Calculated properties

Crystal	System	Functional	Remark	Result
a-HfO₂ with a surface OH coverage of 6.7 per nm²	(cyclopentadienyl)tris(dimethylamido)hafnium adsorbed on a full inhibitor layer of ethanol (bound by EtOH + OH* → C2H5O* + H2O; 5.9 per nm²), 1.19 nm² cell	transition-state theory on optB88-vdW//r²SCAN+rVV10	not checked against measurements; one patch of a glass that a learned potential made; with estimated vibrations	Arrhenius Ea for molecular desorption at 250 °C 0.95 eV; log10[k_des,mol (s⁻¹)] at 150 °C 7.8; log10[k_des,mol (s⁻¹)] at 250 °C 10.0; log10[k_des,mol (s⁻¹)] at 350 °C 11.4
bare W(110)	(cyclopentadienyl)tris(dimethylamido)hafnium adsorbed on a full inhibitor layer of benzotriazole (bound by benzotriazole → C6H5N3*; 2.0 per nm²), 1.48 nm² cell	transition-state theory on rev-vdW-DF2//r²SCAN+rVV10	not checked against measurements; the adsorbed precursor has a lower state, perhaps behind a barrier; with estimated vibrations	Arrhenius Ea for molecular desorption at 250 °C 0.93 eV; log10[k_des,mol (s⁻¹)] at 150 °C 8.0; log10[k_des,mol (s⁻¹)] at 250 °C 10.2; log10[k_des,mol (s⁻¹)] at 350 °C 11.6
amorphous Si3N4 with 4.3 NH2 and 4.3 NH per nm²	1,3-diisopropylimidazol-2-ylidene adsorbed, 2.33 nm² cell	transition-state theory on optB88-vdW//r²SCAN+rVV10	not checked against measurements; one patch of a glass that a learned potential made; the slab has a lower form	Arrhenius Ea for molecular desorption at 250 °C 1.17 eV; log10[k_des,mol (s⁻¹)] at 150 °C 3.6; log10[k_des,mol (s⁻¹)] at 250 °C 6.3; log10[k_des,mol (s⁻¹)] at 350 °C 8.1; log10[k_des,mol (s⁻¹)] at 450 °C 9.4
bare TiN(100) surface	bis(ethylbenzene)molybdenum adsorbed on a full inhibitor layer of butanal (bound by butanal → C4H7O* + ½ H2; 5.6 per nm²), 1.78 nm² cell	transition-state theory on optB88-vdW//r²SCAN+rVV10	not checked against measurements; its electronic state is in doubt; with estimated vibrations	Arrhenius Ea for molecular desorption at 250 °C 0.82 eV; log10[k_des,mol (s⁻¹)] at 150 °C 8.6; log10[k_des,mol (s⁻¹)] at 250 °C 10.5; log10[k_des,mol (s⁻¹)] at 350 °C 11.8
bare molybdenum(110)	butylamine adsorbed, 1.12 nm² cell	transition-state theory on rev-vdW-DF2//r²SCAN+rVV10	this method missed its lab check on desorption	Arrhenius Ea for molecular desorption at 250 °C 1.43 eV; log10[k_des,mol (s⁻¹)] at 150 °C 0.8; log10[k_des,mol (s⁻¹)] at 250 °C 4.1; log10[k_des,mol (s⁻¹)] at 350 °C 6.3; log10[k_des,mol (s⁻¹)] at 450 °C 7.9
a-SiO₂ with a surface OH coverage of 4.1 per nm²	MoCl5 adsorbed on a full inhibitor layer of (3-aminopropyl)triethoxysilane (bound by APTES + H* → SiC7H18NO2* + C2H6O; 1.4 per nm²), less one molecule per cell,, 1.45 nm² cell	transition-state theory on r²SCAN+rVV10	not checked against measurements; one patch of a glass that a learned potential made; the slab has a lower form; with estimated vibrations	Arrhenius Ea for molecular desorption at 400 °C 1.47 eV; lg(A/s⁻¹) for desorption of the undissociated molecule, T = 400 °C 17.9; log10[k_des,mol (s⁻¹)] at 250 °C 3.7; log10[k_des,mol (s⁻¹)] at 400 °C 6.9; log10[k_des,mol (s⁻¹)] at 550 °C 8.9
a-Al₂O₃ with a surface OH coverage of 7.2 per nm²	MoO2Cl2 adsorbed on a full inhibitor layer of CF3C2H4SH (bound by CF3C2H4SH + OH* → C3H4SF3* + H2O; 2.7 per nm²), 1.11 nm² cell	transition-state theory on HSE06-D3(BJ)//r²SCAN+rVV10	not checked against measurements; one patch of a glass that a learned potential made; the slab has a lower form; with estimated vibrations	Arrhenius Ea for molecular desorption at 400 °C 1.34 eV; log10[k_des,mol (s⁻¹)] at 250 °C 4.3; log10[k_des,mol (s⁻¹)] at 400 °C 7.2; log10[k_des,mol (s⁻¹)] at 550 °C 9.0
a-Si₂N₂O surface with 1.7 NH₂ nm⁻², 3.4 OH nm⁻² and 3.4 NH nm⁻²	MoO2Cl2 adsorbed on a full inhibitor layer of (dimethylamino)trimethylsilane (bound by SiMe3(NMe2) + H* → SiC3H9* + C2H7N; 2.5 per nm²), less one molecule per cell,, 1.18 nm² cell	transition-state theory on optB88-vdW//r²SCAN+rVV10	not checked against measurements; one patch of a glass that a learned potential made; the slab has a lower form; with estimated vibrations	Arrhenius Ea for molecular desorption at 400 °C 1.10 eV; log10[k_des,mol (s⁻¹)] at 250 °C 8.2; log10[k_des,mol (s⁻¹)] at 400 °C 10.6; log10[k_des,mol (s⁻¹)] at 550 °C 12.1